Calculated properties

Within PBEsol on r2SCAN+rVV10 geometries, a substrate-free Hf0.5Zr0.5O2 film with a thickness of 5 cation layers, cut parallel to the (111) plane of the polar Pca21 crystal (c-axis polarization, Hf and Zr occupying alternate planes, 1×2 lateral cell, adsorbed F⁻ on the positive face and F on O sites on the negative face, each at a coverage of 1 per 91 Å²) (remark: not checked against measurements; includes the effect of the field from its faces' net charge) is found to have an area-normalized excess energy ΔE/2A (average of both faces, relative to the crystal and free HF and H2O at 0 K) of 1.045 J/m2, an energy measured from bulk monoclinic (P21/c) and reservoirs of free HF and H2O at 0 K of 351.2 meV per cation and a surface charge-pair formation energy E_f with respect to the clean film (per pair, HF in, H2O out, favorable if negative) of -3.460 eV.